According to HSE06+D3(BJ), C4HN5 (P21/c) (uniaxial strain ∥ [100]: +1.5%, transverse dimensions constant) has a calculated electronic band gap of 5.22 eV.